Computed values

formula  symmetry  system  functional  remark  result  experiment
wurtzite cadmium selenide  P63mc  titanium dopant on a cadmium site, 12.5% Ti  r²SCAN  -  computed widest gap in the density of states around E_F 1.441 eV; computed energy of the lowest unoccupied state relative to the highest occupied state 0.000 eV  undoped CdSe (P63mc): band gap 1.74 eV (300 K)
Hf4SbAs2P  P-6m2  Pb substituting for Sb, 1 in 4  HSE  doubtful  substitutional energy 1.37 eV  -
Ti2ZnO  Cmcm  (001) surface, 10.3 Å film  r²SCAN  -  E_surf 1.52 J/m^2  -
LaY5As6  C2/m  -  SevenNet-0 (machine-learned potential)  -  mean atomic volume 25.7 Å^3/atom  -
Li8N2Te  I41md  -  r2SCAN+D3(BJ)-ATM  -  computed widest gap in the density of states around E_F 2.980 eV; computed energy of the lowest unoccupied state relative to the highest occupied state 2.980 eV  -
PbMn2Cl6(11-20) surface  P-31m  12.9 Å film  GGA-PBEsol  -  E_vac − E_CBM 4.26 eV  -
distrontium cerate(100) surface  Pbam  9.1 Å film  r²SCAN  -  E_surf 1.21 J/m^2  -
MoIr2Co  Cmcm  Rh substituting for Co, 1 in 8  r2SCAN+rVV10  -  average DOS within approximately ±0.4 eV of the Fermi level 0.788 states/eV per atom  -
Ti4CP2N  P-3m1  sulfur dopant on a phosphorus site, 1 in 8  r2SCAN+SOC  -  substitutional energy -1.14 eV  -
ordered Ga0.6Al0.4P0.4Sb0.6(11-20) surface  R3m  6.2 Å film  HSE  -  computed band gap 0.75 eV  -
CoSnF6  R-3  (10-10) surface, 6.0 Å film  HSE12  -  computed band gap 4.70 eV  -
Mg4Pt2PdIn  C2/m  -  HSE  -  computed band gap 0.00 eV  -
ordered YIn0.75Ga0.25Al2  I4/mmm  -  GGA-PBEsol  -  ΔE_f -0.44 eV/atom  -
stannite Cu2HgSiTe4  I-42m  Sb substituting for Si, 1 in 5  HSE  doubtful  substitutional energy 0.94 eV  -
ordered Cu2SiTe1.5Se1.5  P1  -  OFR2  doubtful: it includes the strain energy of another functional's geometry  ΔE_f -0.17 eV/atom  -
Zn7Al  Fm-3m  neutral aluminum on the zinc site (next to 2 Al and 10 Zn), 32-atom cell, Al-rich  r2SCAN+D3(BJ)  -  defect formation enthalpy ΔH_f 0.05 eV  -